Calculated properties

cubic yttrium(III) oxide (Ia-3), Y-site Co, charge -2, spin 1, on the Y site with 6 O at a mean 2.28 Å, about C1 symmetry, nucleus: Y with 6 O at 2.23 to 2.34 Å, 3.28 Å from the atom with the most spin by HSE (remark: hardly checked against measurements for such a metal; the isotropic part lacks core polarization) -> principal ⁸⁹Y hyperfine value (smallest in size) 4.64 MHz, principal ⁸⁹Y hyperfine value (middle in size) 4.68 MHz, principal ⁸⁹Y hyperfine value (largest in size) 5.43 MHz
monoclinic ZrO2 (P21/c), Y on Zr's site next to interstitial H, charge -1, spin 1/2, about C1 symmetry, nucleus: Y with 7 O at 2.16 to 2.36 Å, part of the defect, 4.25 Å from the atom with the most spin by HSE (remark: hardly checked against measurements for such a metal; this charge is never the stable one; the isotropic part lacks core polarization) -> principal ⁸⁹Y hyperfine value (smallest in size) -0.02 MHz, principal ⁸⁹Y hyperfine value (middle in size) -0.03 MHz, principal ⁸⁹Y hyperfine value (largest in size) -0.12 MHz